Calculated properties

WSiC2(11-20) surface [P3m1], t_film = 7.7 Å by DFT-PBEsol => average nearest-neighbor distance 1.889 Å, separation of the film's two opposite outermost atomic planes 6.360 Å, closest atom–atom distance 1.807 Å
Ge2CO2 [I-4m2], sheet, 5 layers by r2SCAN+D3(BJ) => EA 5.72 eV
BeZn3S4 [P-43m] by DFT-PBE => average ε∞ 5.745, directionally averaged long-wavelength refractive index 2.397, refractive index difference ne − no 0.000
Ge2Sb2Se5 [P-3m1], sheet, 1 layer by HSE06@PBE => EA 4.50 eV
CdHgSTe(11-20) surface [R3m], t_film = 6.6 Å by DFT (LDA) => IP 5.43 eV
MgTa2O6 [P42/mnm], (001) surface, 18.4 Å film by DFT-PBE => EA 4.86 eV
Li2TaNbO6 [Amm2] by DFT (LDA) => directional harmonic mean hole mass ⟨1/mh*⟩⁻¹ 3.175 m₀
ferroelectric orthorhombic zirconium oxide(100) surface, t_film = 7.9 Å by PBE0@PBE => theoretical VBM–CBM gap 6.24 eV [measured: bulk ZrO2 (phase not stated): band gap = 5.8 eV]